At the LAK on r2SCAN geometries level, a Ga atom (bonded to 5 O; to 4 O without the defect; 2.69 Å from the defect) at an O vacancy (charge 0; the missing O was bonded to 1 Ga and 2 Zn; nearest metals Ga at 1.5 Å, Zn at 1.7 Å, Zn at 1.9 Å, Ga at 2.7 Å and Ga at 2.7 Å) in amorphous InGaZnO4 (cooled at 270 K/ps) (remark: such values missed their lab check; a learned potential made the glass; includes a lasting rearrangement of the glass) shows a C_Q(⁷¹Ga) of -25.6 MHz.